According to hybrid DFT (HSE06), orthorhombic SrSn<sub>2</sub>O<sub>5</sub> (Cmcm) has a net magnetic moment μ of 0.0 μ_B/atom.
At the r²SCAN+rVV10 level, hexagonal Ba<sub>3</sub>HfSnSe<sub>4</sub>S<sub>3</sub> (P6<sub>3</sub>) shows a net magnetic moment μ of 0.0 μ_B/atom.
At the DFT (r2SCAN) level, tetragonal MgPt<sub>4</sub>Ga (I4/mmm) (remark: the magnetic order is undecided) shows a net magnetic moment μ of 0.1 μ_B/atom.
At the DFT (r2SCAN) level, hexagonal Sc<sub>3</sub>TiAs<sub>4</sub> (P6<sub>3</sub>/mmc) shows a net magnetic moment μ of 0.0 μ_B/atom.
According to DFT (r2SCAN), rhombohedral Zr<sub>2</sub>Co<sub>3</sub>Si (R-3m) has a net magnetic moment μ of 0.0 μ_B/atom.
At the hybrid DFT (HSE06) level, rhombohedral Si<sub>2</sub>(CN<sub>2</sub>)<sub>3</sub> (R-3c) shows a net magnetic moment μ of 0.0 μ_B/atom.
According to DFT (r2SCAN), rhombohedral Hf<sub>6</sub>InN (R-3) has a net magnetic moment μ of 0.0 μ_B/atom.
At the r²SCAN+U level, orthorhombic Sr<sub>3</sub>LaMnCrO<sub>8</sub> (Amm2) shows a net magnetic moment μ of 0.0 μ_B/atom.
According to hybrid DFT (HSE06), LaScO3 (R3c) has a net magnetic moment μ of 0.0 μ_B/atom.
According to hybrid DFT (HSE06), trigonal Ag<sub>2</sub>GeF<sub>6</sub> (P321) has a net magnetic moment μ of 0.0 μ_B/atom.
At the r²SCANh level, rhombohedral IrIn<sub>8</sub>Ga<sub>24</sub>P<sub>31</sub> (R3m) shows a net magnetic moment μ of 0.0 μ_B/atom.
At the r²SCAN+rVV10 level, orthorhombic Bi<sub>2</sub>OF<sub>4</sub> (Cmcm) shows a net magnetic moment μ of 0.0 μ_B/atom.